DFT results

According to r2SCAN+rVV10 on rev-vdW-DF2 geometries, an ordered monolayer of the carboxylic acid C19H38O2 (R-COOH → RCOO* + ½ H2, R = octadecyl) on bare Cu(100) (remark: not checked against measurements; a small difference, which magnifies errors) has a reaction energy per added molecule (on going from 3.94 to 4.51 per nm², negative if favourable) of -2.2 eV and a reaction energy per added molecule (on going from 4.51 to 5.26 per nm², negative if favourable) of -3.1 eV.
At the transition-state theory on HSE06-D3(BJ)//r2SCAN+rVV10 level, bis(ethylcyclopentadienyl)ruthenium adsorbed on a full inhibitor layer of acetylacetone (enol) (bound by Hacac → C5H7O2* + H*; 0.7 per nm²) on amorphous SiO2 with 4.1 OH/nm² (at a gas pressure of 10 Pa, in a 1.45 nm² simulation cell) (remark: not checked against measurements; one patch of a glass that a learned potential made; the slab has a lower form; with estimated vibrations) shows a log10 of the equilibrium fractional coverage by the intact molecule, ignoring reactions (250 °C) of -4.2.
According to HSE06 ΔSCF on r2SCAN geometries, an O atom (neighbours Ga at 1.94 Å (which has 4 O), In at 2.14 Å (5 O), In at 2.16 Å (6 O), In at 2.25 Å (6 O); 3.78 Å from the defect) at interstitial H (charge -1; as H on metal; nearest metals In at 1.9 Å, Ga at 2.0 Å, Ga at 2.1 Å, Ga at 2.8 Å and Zn at 3.4 Å) in non-crystalline In–Ga–Zn oxide with [In]:[Ga]:[Zn] = 4:2:3 (remark: not checked against measurements; a learned potential made the glass; usually not the lowest form at this charge; without the cell's charged background, about 0.2 eV higher per unit of positive charge) has a core-level O 1s binding-energy shift (relative to its element's mean in the defect-free film) of -0.35 eV.
At the r2SCAN+rVV10 level, a C atom (in C3H9Si; bonded to 3 H and Si; one of 3 alike) of the adsorbed product of the step SiMe3(NMe2) → SiMe3* + NMe2* on bare (-111) surface of monoclinic ZrO2 (at a coverage of 0.75/nm²) (remark: the product may have lower forms) shows a shortest bond length C-H of 1.09 Å, a longest bond length C-H of 1.10 Å, a bond length C-Si of 1.87 Å and a height above the adsorbate-free surface's top heavy atom of 2.7 Å.
According to TASK on r2SCAN geometries, C-doped Si (Fd-3m, 3.9×10²⁰ cm⁻³, 0.781 at.% substitutional C) (without spin-orbit coupling, periodic arrangement of neutral dopant atoms, undoped bulk r2SCAN cell dimensions) (remark: the same calculation in HSE06 missed its lab check) has a calculated change in the band gap on doping (between the host-like band edges) of -0.008 eV.
At the HSE06 on r2SCAN+rVV10 geometries level, tetragonal (P42/nmc) Hf0.5Zr0.5O2 with La on 6.25% of the cation sites, Y on 6.25% of the cation sites and compensating vacancies on 3.12% of the O sites (stress-free, one quasi-random Hf14Zr14La2Y2O62 cell) (remark: the same calculation in r2SCAN+rVV10 missed its lab check) shows an energy relative to the polar Pca21 phase of -6.6 meV per formula unit.
At the RPBE ΔSCF on r2SCAN+rVV10 geometries level, a Si atom (bonded to 4 F, and to W of the surface) of intact adsorbed SiF4 on pristine W(110) (at a coverage of 0.88/nm²) (remark: its lab check passed, but had no case like this; partly dissociated, with a bond stretched by over 18%; at best metastable, as a reacted form is lower) shows a core-level Si 2p3/2 binding energy (from the Fermi level, calibrated to one measured line) of 101.89 eV.
At the r2SCAN on r2SCAN+rVV10 geometries level, a C atom (bonded to 2 H, N and C) of intact adsorbed BuNH2 on clean (100) surface of TiN (at a coverage of 0.86/nm²) shows a Bader charge of C (ground state) of 0.36 e.